DFT results

Calculations on an O atom (bonded to 1 In, 1 Ga and 1 Zn; 3.77 Å from the defect) at interstitial H (charge -1; as a hydroxyl; nearest metals Zn at 2.5 Å, In at 2.5 Å, In at 2.6 Å, Zn at 2.6 Å and In at 3.6 Å) in amorphous InGaZnO4 of low density (5.24 g/cm³) with LAK on r2SCAN geometries (remark: such values missed their lab check; a learned potential made the glass; metals trap two of the electrons, and in HSE06 such forms are almost never as stable as charge +1; includes a lasting rearrangement of the glass) yield a quadrupole coupling C_Q of ¹⁷O of 3.86 MHz.